Formula; Space group; Method; Mean distance from S to its 2 nearest neighbours [Å]
Se8S; P1; PBE+D3(BJ); 2.286
CsAlSO; Imma; GGA-PBE; 2.293
Ta₂S₅; C2/m; PBE+D3(BJ); 2.422